DFT results

## rhombohedral NaInO2 (sodium indate) [R-3m]
r²SCAN results
E_f: -1.9 eV/atom

## orthorhombic Y2SeS2 [Immm]
r²SCAN+rVV10 results
E_f: -2.3 eV/atom

## Ga2GeO5 [P-1]
r²SCAN+rVV10 results
E_f: -2.0 eV/atom

## WMoO4 [P-1]
HSEsol results
E_f: -2.0 eV/atom

## orthorhombic KCaAsO4 [Cmcm]
r²SCAN results
E_f: -2.3 eV/atom

## tetragonal ThCo2Sn2 [P4/nmm]
r²SCAN results
E_f: -0.3 eV/atom

## tetragonal Ba2LaFe3O9 [P4/mmm]
r²SCAN results
E_f: -2.4 eV/atom

## Mg2InSbO6 [R3]
r²SCAN results
E_f: -2.2 eV/atom